LDA gives Zr3Ta3Ir2 intermetallic (R32, rhombohedral) a computed band gap of 0.00 eV.
B3LYP gives Cd2Sn4Zn2O7N (Cm, monoclinic) (intermediate pair) (remark: doubtful: it includes the strain energy of another functional's geometry) an interaction energy of the pair (negative for attraction) of -1.220 eV.
HSEsol gives the (100) surface of NaAgF2 (C2/m) (8.2 Å film) a computed smallest direct gap of 4.082 eV.
r2SCAN+SOC gives a neutral ruthenium-site vacancy in La2RuPd intermetallic (Fm-3m, cubic) (32-atom cell, chemical potentials of the pure elements) a defect formation energy of -0.10 eV.
HSE06 predicts that MoPt2Ge3 (molybdenum platinum germanide) (Pmc21, orthorhombic) has a density of states within about 0.4 eV of the Fermi level of 0.187 states/eV per atom.
r2SCAN+D3(BJ)-ATM predicts that a neutral titanium antisite on the antimony site in TiCu2Sb (titanium copper antimonide) (P4/mmm, tetragonal) (simulation box of 32 atoms) has a density of states within about 0.4 eV of the Fermi level of 0.609 states/eV per atom.
PET-MAD-S 1.6 (machine-learned potential) predicts that the (110) facet of Zr4PtAg intermetallic (P4/mmm, tetragonal) (film thickness 9.4 Å) has a surface energy of 1.74 J/m2.
HSE06 gives Ni2CuIn intermetallic (I-4m2, tetragonal) a computed band gap of 0.00 eV.
PET-MAD-S 1.6 (machine-learned potential) predicts that the (100) surface of SrPdAuSi2 (I-4m2) (6.5 Å film) has a surface energy of 1.02 J/m2.
r2SCAN predicts that the (100) surface of TiTa (P4/nmm) (14.7 Å film) has a surface energy of 2.12 J/m2.
PBEsol predicts that the (110) facet of VMnCoSi (vanadium manganese cobalt silicide) (F-43m, cubic) (film thickness 5.9 Å) has a surface energy of 2.60 J/m2.
mBEEF gives mercury substituting for gold (next to 2 Au, 2 In and 6 Ni) in Ni2Au2In intermetallic (C2/c, monoclinic) (1/12 substitution) a density of states within about 0.4 eV of the Fermi level of 0.626 states/eV per atom.
r2SCAN+SOC gives the (10-10) facet of La2Sc intermetallic (R32, rhombohedral) (film thickness 7.1 Å) (remark: doubtful: it includes the strain energy of another functional's geometry) a surface energy of 0.87 J/m2.
PET-OMat-S+D3(BJ) (machine-learned potential) predicts that magnesium substituting for silicon (site 4 of 5) in 15R-SiC (1/35 substitution) has a substitution energy of 4.13 eV.
r2SCAN predicts that tantalum substituting for scandium in ScAu2Zn intermetallic (Fm-3m, cubic) (1/8 substitution) has a substitution energy of 2.40 eV.
HISS gives the (010) surface of MgZnTe2 (Pna21) (8.9 Å film) an ionization energy of 6.44 eV.
PBEsol gives the (110) facet of Co3Cu4 intermetallic (Imm2, orthorhombic) (film thickness 10.1 Å) a density of states within about 0.2 eV of the Fermi level of 0.925 states/eV per atom, a spin polarisation near the Fermi level of -64.60 % and a largest spin moment on one atom of 1.681 μB.
rVV10 predicts that a 2D sheet of Hf2TiSe2Te4 (C2/m, monoclinic) (1-layer-thick film) has a work function of 5.03 eV.
PBEsol predicts that a film with its surfaces parallel to the (101) planes of CaLa2O2 (calcium lanthanum oxide) (thickness ≈ 12 Å, indices referred to the ordered cell, Pr substituted for the outermost La) has a mean distance to the nearest neighbour of 2.573 Å, a height between the outermost atoms of 10.22 Å and a distance from a replaced site to the nearest atom of the rest of the film of 2.201 Å.
r2SCAN gives the (100) facet of GdCoSi3 (gadolinium cobalt silicide) (I4mm, tetragonal) (film thickness 4.0 Å) a surface energy of 1.44 J/m2.
PBEsol gives NbAl8 (C2/m) (close pair) (remark: doubtful: the cell, or its vacuum, may be too small for this result) an interaction energy of the pair (negative for attraction) of 0.282 eV.
MS-B86bl predicts that a film with its surfaces parallel to the (10-10) planes of MnNi5 intermetallic (t_film ≈ 7 Å, surface ∥ parent {11-20}_hex) has a density of states within about 0.2 eV of the Fermi level of 0.831 states/eV per atom, a spin polarisation near the Fermi level of -51.31 % and a largest spin moment on one atom of 3.466 μB.
PET-MAD-S 1.6 (machine-learned potential) predicts that In2Ga3AlP4Sb2 (Cm, monoclinic) has a longitudinal speed of sound in a polycrystal of 4.809 km/s, a transverse speed of sound in a polycrystal of 2.723 km/s and an elastic Debye temperature of 309.1 K.
PBEsol gives AgGa2S3I (P1) a lattice constant a of 3.730 Å, a lattice constant b of 6.645 Å and a lattice constant c of 7.108 Å.
r2SCAN predicts that a neutral O interstitial in Ba5Au2O8 (I4/mmm) (30-atom cell) (remark: doubtful: the moment doesn't fit the electron count, so bands are partly filled on this k-mesh) has a computed widest gap near the Fermi level of 0.871 eV and a computed gap between filled and empty levels of 0.000 eV.
PBEsol predicts that NaLi3S4 (C222) (remark: doubtful: the cell and its end members may not have kept one structure) has an energy of mixing from LiS and NaS in the I4/mmm structure of 16.75 meV/atom.
r2SCAN gives silicon substituting for aluminum in Ti3ZnAl2 intermetallic (P4/mmm, tetragonal) (1/18 substitution) a lattice constant a of 2.792 Å, a lattice constant c of 12.06 Å, a mean distance from the doped site to its 12 nearest neighbours of 2.794 Å and a change in volume per atom of -0.467 %.
HISS+SOC gives an ordered In0.8Ga0.2P0.8As0.2(100) slab (I-4m2, tetragonal) (film thickness 4.1 Å) (remark: doubtful: it includes the strain energy of another functional's geometry) a surface energy of 0.60 J/m2.
r2SCAN predicts that a neutral tin-site vacancy (site 1 of 2) in PbCdSn2Se4 (lead cadmium tin selenide) (Pm, monoclinic) (simulation box of 32 atoms) has a computed gap between filled and empty levels of 0.000 eV.
PBEsol gives antimony substituting for tin in Li2HgSnTe4 (lithium mercury tin telluride) (I-42m, tetragonal) (1/4 substitution) a substitution energy of 0.98 eV.
HISS gives a 2D sheet of SrTl2O2 (strontium thallium oxide) (R-3m, rhombohedral) (2 layers thick) an electron affinity of 2.81 eV.
r2SCAN gives a neutral oxygen-site vacancy (next to 1 Pb and 1 Ti) in Ba3Ti2PbO9 (barium titanium lead oxide) (P-3m1, trigonal) (30-atom cell, chemical potentials of the pure elements) a defect formation energy of 1.88 eV.